According to HSE06 at r2SCAN's lattice, a La–Si defect pair (La(Zr)–Si(Hf)) in ordered Hf0.5Zr0.5O2 (Pc, No. 7) (polar orthorhombic phase, Hf and Zr in alternate (001) planes, charge -1, C1 symmetry, local vibrational mode: the 3rd highest of 3) (remark: its lab check passed, but had no case like this; may lie within the host's longitudinal optical band) has a harmonic wavenumber of 811 cm^-1.
According to r2SCAN on r2SCAN+rVV10 geometries, a free-standing (112) slab of tetragonal (P42/nmc) ZrO2 with 8 cation layers (1 O replaced with 1 NH per face per 37 Å² surface unit cell, indices based on a 3.6 × 3.6 × 5.2 Å unit cell) (remark: not checked against measurements) has a surface energy γ (mean of both faces, relative to the crystal and free NH3 and H2O at 0 K) of 2.1 J/m2 and an E_rel w.r.t. bulk monoclinic P21/c, NH3(g) and H2O(g) at 0 K of 678.7 meV per cation.